DFT results

| Crystal | Space group | Case | Method | Remark | Result |
|---|---|---|---|---|---|
| Zr2CSb | R-3m | - | r2SCAN | - | electrical resistivity at 300 K 38 μΩ-cm |
| RuTi2Si2 | Immm | -0.8% isotropic strain within the (001) plane | PBEsol | without LO-TO splitting | maximum zone-center phonon frequency (no LO-TO splitting) 535 1/cm |